First-principles data

BaTaAs2 [P63/mmc] was studied in SCAN, where its density of states within about 0.2 eV of the Fermi level equals 0.541 states/eV per atom.
intermetallic Ag$_2$CuAl$_2$ [I4/mmm, tetragonal] (on the lattice of Ag2CuIn2) was studied in r²SCAN, where its calculated band gap equals 0.0 eV.